Computed values

Crystal  Symmetry  System  Theory  Remark  Result
amorphous Si3N4 surface terminated with 4.3 NH2 and 4.3 NH per nm²  -  etch step (*N)3Si(NH2) + HF(g) + NH3(g) → (*N)3SiF + NH3(g) + NH3(g) (HF replacing NH2, with NH3 as the proton's relay), at the Si atom initially coordinated to four N atoms at 1.73, 1.73, 1.79 and 1.79 Å, breaking the 1.73 Å bond, 1.16 nm² supercell  rev-vdW-DF2//r²SCAN+rVV10  r2SCAN+rVV10 missed its lab check on barriers; its edge-sharing tetrahedra may be unusually reactive; one patch of a glass that a learned potential made; one site of one small amorphous model; the surface is metastable, as it has a lower form  transition-state energy (relative to the separated reactants) -0.40 eV; reverse barrier (from the adsorbed products) 1.21 eV
outward migration of oxygen at the Co/Si-terminated (110) surface of CoSi2  -  weakest-bound O_ads of 8 per cell (9.9 atoms nm⁻²), starting 2.15–4.3 Å below the surface and ending in the first 2.15 Å below it, both at minimum-energy sites, coadsorbates staying on the surface  rev-vdW-DF2 + harmonic transition-state theory  not checked against measurements  log10 of the rate constant in s⁻¹ (200 °C) 6.5; log10 of the rate constant in s⁻¹ (300 °C) 7.7; log10 of the rate constant in s⁻¹ (400 °C) 8.4
hydroxylated alpha-phase Al2O3 (0001) with 15.3 × 10¹⁴ bridging OH groups per cm²  -  Ru atom (in a molecule with no bond to the surface; bonded to 10 C) of intact adsorbed (benzene)(1,3-cyclohexadiene)ruthenium, surface coverage 0.73 nm⁻²  PBEsol ΔSCF on r²SCAN+rVV10 geometries  not checked against measurements; less sure for a transition metal in a compound  core-level Ru 3d5/2 binding-energy shift (relative to Ru bonded to 10 C in gaseous Ru(C6H6)(chd)) -0.94 eV
HCOO adsorbed on Ru(10-15) precovered with 5.9 C2H5 per nm²  -  1.35 nm² cell  rev-vdW-DF2  the layer rearranges into a higher form than its reference, and a lower one may exist; the layer has a lower arrangement that the search missed; the search may have missed a lower arrangement of the layer  shortest bond from adsorbate O to surface Ru 2.08 Å; longest O-C bond length within the adsorbate 1.27 Å; C-H bond length within the adsorbate 1.11 Å
polar orthorhombic (Pca21) HfO2 with Nd on 6.25% of the cation sites and compensating vacancies on 1.56% of the O sites  -  (001)-oriented film at 0% epitaxial strain, biaxial, one Hf30Nd2O63 special quasirandom structure, uniform switching in which polar layers become spacers and vice versa  HSE06 on r²SCAN+rVV10 geometries  4f levels left out  calculated band gap (at the transition state) 4.90 eV
pristine rhodium (111) substrate  -  surface Rh atom (bonded to H and 9 Rh; level with the adsorbate-free surface's top heavy atom; one of 3 alike) beside the adsorbed product of the step Et* → CH2=CH2* + H* (earlier: Et is adsorbed alone), surface coverage 1.01 nm⁻²  r²SCAN on r²SCAN+rVV10 geometries  the product may have lower forms  Bader charge of Rh (ground state) 0.01 e; Bader charge of Rh (with the core hole, counting its charge) -0.11 e
In-Ga-Zn oxide (amorphous, 1:2:1 metal atomic ratio)  -  metal with a share of the trapped electrons at interstitial H (charge -1; with two electrons trapped on metals)  HSE06 ΔSCF on r²SCAN geometries  not checked against measurements; a learned potential made the glass; some sites may ionize in a larger cell; most sites include a lasting rearrangement of the glass; most sites are probably less stable than at charge +1  scatter (1σ) of the core-level Ga 2p binding-energy shift (over 17 sites where that is Ga) 0.39 eV; scatter (1σ) of the core-level In 3d binding-energy shift (over 27 sites where that is In) 0.35 eV
reaction NiCl2* → NiCl* + Cl* on Si-terminated NiSi2(111) precovered with 8.7 Cl per nm²  -  surface cell area 1.15 nm²  RPBE//rev-vdW-DF2  the saddle has no imaginary mode on a rigid slab; the surface itself rearranges  energy of the transition state less that on the clean surface, both relative to the gas 3.99 eV
a Si vacancy near the interface of SiO2 on relaxed Si0.25Ge0.75(001)  -  0.2 Å into the amorphous SiO2 from interface 1, at a site bonded to 2 O + 2 Si  TASK  one site in one model; shallow levels aren't counted; the defect moves or rebonds away from this site; includes a wider rearrangement of the stack  stable charge with the Fermi level at the VBM of Si0.25Ge0.75 0.00 e; stable charge with the Fermi level at the CBM of Si0.25Ge0.75 -2 e
Ba,Mo-codoped polar orthorhombic ZrO2 (Pca2₁) with 3.12% Ba and 3.12% Mo on the cation sites  -  fully relaxed (zero stress), one Zr30BaMoO64 SQS realization, single ferroelectric domain, Voigt axes 1 ∥ long lattice vector and 3 ∥ P counted from fluorite  r²SCAN+rVV10  not checked against measurements  elastic constant C11 290 GPa; elastic constant C22 353 GPa; elastic constant C33 331 GPa; elastic constant C23 121 GPa; elastic constant C13 80 GPa; elastic constant C12 115 GPa
monoclinic HfO2  P21/c  Nb on Hf's site next to a vacancy of O, charge +2, spin 1/2, on the O site with 3 Hf at a mean 2.08 Å, about C1 symmetry, nucleus: Nb with 6 O at 1.92 to 2.24 Å, part of the defect and with the most spin  HSE06 hybrid DFT  -  net spin on the atom (in its Voronoi cell) 0.555 electrons; net s spin on the atom (in its PAW sphere) 0.011 electrons; net p spin on the atom (in its PAW sphere) 0.011 electrons; net d spin on the atom (in its PAW sphere) 0.460 electrons
In-Ga-Zn oxide (amorphous, 3:1:1 metal atomic ratio)  -  O atom (bonded to 2 In and 2 Zn; 3.28 Å from the defect) at interstitial H (charge -1; as a hydroxyl; nearest metals Ga at 2.5 Å, In at 2.6 Å, In at 2.7 Å, Zn at 2.8 Å and In at 2.8 Å)  r2SCAN meta-GGA  such values missed their lab check; a learned potential made the glass; it may ionize in a larger cell; metals trap two of the electrons, and in HSE06 such forms are almost never as stable as charge +1  quadrupole coupling C_Q of ¹⁷O 2.60 MHz; field-gradient asymmetry η 0.66
zincblende boron nitride  -  (H_i–O_N) defect complex, charge +1, spin 1/2, about C3v symmetry, nucleus: B with 4 N at 1.54 to 1.57 Å, 3.32 Å from the atom with the most spin, mean of 3 alike  HSE06 hybrid DFT  this charge is never the stable one; in a test radical the isotropic part was over 25% off the all-electron value  isotropic ¹¹B hyperfine coupling a 14.6 MHz; axial ¹¹B hyperfine coupling b (A∥ = a + 2b) 1.89 MHz
cubic diamond (carbon)  -  (H_i–Mg_C) defect complex, charge +1, spin 1, about C3v symmetry, nucleus: C with 1 H at 1.01 Å and 3 C at 1.51 Å, 2.94 Å from the atom with the most spin  r²SCAN on HSE06 geometries  -  net spin on the atom (in its Voronoi cell) -0.002 electrons
reaction Al(iPr-amd)Cl* → AlCl* + iPr-amd* on Al/Cu-terminated θ-CuAl2(101)  -  iPr-amd: N,N'-diisopropylacetamidinate  harmonic transition-state theory on optB88-vdW//rev-vdW-DF2  the same calculation in rev-vdW-DF2 missed its lab check on barriers  log10 of the forward rate constant in s⁻¹ (200 °C) -1.8; log10 of the forward rate constant in s⁻¹ (300 °C) 0.7; log10 of the forward rate constant in s⁻¹ (400 °C) 2.5; log10 of the backward rate constant in s⁻¹ (300 °C, per site at unit coverages) 4.0
aqueous-phase HCl attack that cleaves the Hf–O bond of the Hf-silicate model cluster Hf(OH)3-OSi(OH)3  -  pathway with the new ligand coordinating to the metal first, 3 additional explicit waters, preformed etchant complex at 1 mol/L  ωB97M-V/C-PCM//B3LYP-D4  this method missed its lab check; the change with temperature is unreliable; the metal has fewer neighbors than in many solids, so may react far more easily than its film; the metal may hold too few waters; ωB97M-V's barriers on metals are below measured ones; forms with a further bridge, which can be much lower, were left out  log10 of the Eyring rate per bond in s⁻¹ (80 °C, 1 mol/L of preassociated etchant) 3.1